DFT results

Crystal; System; Method; Remark; Thermodynamically stable charge state for EF at the GaN valence band maximum [e]; Favored charge state under n-type-limit conditions, EF = EC of GaN [e]
N vacancy with added F near the interface of SiO2 on the polar faces of GaN; 1.3 Å into the GaN from interface 1, the Ga face, (0001), of GaN against SiO2; DFT-r2SCAN; "one site in one model; shallow levels aren't counted; its depth differs with its charge"; 2; 0.00
Ga vacancy near the interface of Al2O3 on GaN(0001); 0.8 Å into the GaN from interface 1, the Ga face, (0001), of GaN against Al2O3, at a site bonded to 3 N + 1 O; HISS; "one site in one model; shallow levels aren't counted; the defect moves or rebonds away from this site; includes a wider rearrangement of the stack"; 4; -3